DD-r2SCAN gives Fe on Hf's site in HfZrO4 (space group Pc) (net spin 4 μB at charge +2 and 5 μB at charge +1, in a metastable form at charge +1) (remark: the same atoms are lower as another defect; a lower electronic state was found; such values missed their lab check) an Eem for electron capture at q = +2 (vertical, if radiative) of 4.19 eV. HISS predicts that a vacancy on the O sublattice in zircon-type ZrSiO4 (N↑ − N↓ equivalent to 0 μB at q = +2 and 1 μB at q = +1) (remark: one charge is never the lowest (negative U); such values missed their lab check) has an Eem for electron capture at q = +2 (vertical, if radiative) of 1.26 eV, an E_abs for electron photoemission to the conduction band from q = +1 (vertical) of 5.88 eV, a vertical optical emission energy, defect to valence band, charge +1 before capture of 1.54 eV and a vertical photoionization energy for hole emission from charge state +2 of 6.16 eV.